crystal & space group & case & functional & remark & result \\
\hline
O atom in an interstitial position near the boundary between orthorhombic Hf$_{0.5}$Zr$_{0.5}$O$_2$(100) and amorphous SiO$_2$ & - & d = 1.3 Å into a-SiO$_2$ (interface 1), coordination 1 O + 1 Si for charge 0 and 1 Hf + 1 Si for charge -2 & TASK & one site in one model; shallow levels aren't counted & stable charge with the Fermi level at the VBM of orthorhombic Hf0.5Zr0.5O2 0.00 e; stable charge with the Fermi level at the CBM of orthorhombic Hf0.5Zr0.5O2 -2 e \\
organosilicate glass (SiCOH) with one methyl group to each Si (modelled as Si22C22O33H66) & - & reaction Si-O + CH3OH → Si-OCH3 + H-O of one molecule with one Si-O bond, at one 1.63 Å bond picked for a low product, with the attacked Si bonded to 4 O, and the leaving O to 2 Si at an angle of 128° to the bond & r2SCAN+rVV10 & this method missed its lab check on reaction energies; the glass is a bond-switching model & free energy of reaction (each gas at 1 bar, 25 °C) 0.13 eV; free energy of reaction (each gas at 1 bar, 400 °C) 0.80 eV; free energy of reaction (each gas at 1 bar, 900 °C) 1.62 eV \\
amorphous As2Se3 & - & one H2O molecule, at one cell's bottleneck, centred 2.43 Å from the nearest atom of the undisturbed glass, closest contact H to Se 2.66 Å & r2SCAN+rVV10 & a learned potential made the glass; a lower path may be missing & length of the hop over the barrier 3.1 Å; largest net move of an atom of the glass in the hop over the barrier 1.5 Å; barrier of that single hop from its shallower side (at coarser settings) 0.08 eV; barrier of that single hop from its deeper side (at coarser settings) 0.38 eV \\
hexagonal Ru (ruthenium metal) & No. 194 & Be$_{Ru}$ defect & r2SCAN meta-GGA & not checked against measurements & solution energy (against bulk Be) 0.49 eV \\
clean IrO$_2$(110) surface with an adsorbed Cu_2 cluster & - & lowest-energy geometry found, no chemical reaction with the support & GGA-PBEsol & the same calculation in r2SCAN+rVV10 missed its lab check; the thin slab distorts & energy per atom relative to the bulk metal 0.51 eV; binding energy per atom against free atoms (positive if bound) 3.57 eV \\
Zr_i in amorphous Ti$_{47}$N$_{33}$O$_{20}$ & - & relaxed from the largest voids, site-averaged & r2SCAN meta-GGA & a learned potential made the glass & Bader charge of Zr (at rest) 2.08 e; Bader volume of Zr (at rest) 12.1 Å³; magnetic moment of Zr (at rest) 0 μB; distance from Zr to its nearest atom (at rest) 2.10 Å \\
gaseous Si(NMe2)3(NEtMe) & - & name: tris(dimethylamino)(ethylmethylamino)silane & G0W0@ωB97X-D3(BJ)//ωB97X-D3(BJ) & - & binding energy of occupied level 7 (counted from the highest, with levels of like energy grouped) 12.8 eV; binding energy of occupied level 8 (counted from the highest, with levels of like energy grouped) 13.5 eV; binding energy of occupied level 9 (counted from the highest, with levels of like energy grouped) 13.7 eV; binding energy of occupied level 10 (counted from the highest, with levels of like energy grouped) 14.1 eV; binding energy of occupied level 11 (counted from the highest, with levels of like energy grouped) 14.7 eV; binding energy of occupied level 12 (counted from the highest, with levels of like energy grouped) 15.0 eV \\
OH-terminated amorphous Al$_2$O$_3$ (7.2 OH nm⁻²) & - & N atom (bonded to 2 C and Zr; one of 3 alike) of intact adsorbed Zr(NMe2)4, coverage 0.45 × 10¹⁴ cm⁻² & PBEsol ΔSCF on r2SCAN+rVV10 geometries & its lab check passed, but had no case like this; one small patch, and a learned potential made the glass; the surface is metastable, as it has a lower form; at best metastable, as a reacted form is lower & core-level N 1s binding energy (from the vacuum level of the adsorbate-free surface, calibrated to one measured line) 403.09 eV \\